First-principles data

Within HSE06 ΔSCF on r2SCAN+rVV10 geometries, a surface Hf atom (bonded to 6 O, and to F of the adsorbate; 1.6 Å below the adsorbate-free surface's top heavy atom; one of 2 alike) beside intact adsorbed WF6 on hydroxylated monoclinic HfO2(-111), with 2.3 terminal OH and 2.3 bridging OH per nm² (coverage 0.76 per nm²) (remark: its lab check passed, but had no case like this; its calibration, in a metal, may not carry over; less sure for a transition metal in a compound) is found to have a binding energy Eb of the hafnium 4f7/2 level with respect to the vacuum level of the surface without adsorbates (calibrated to one measured line) of 21.64 eV.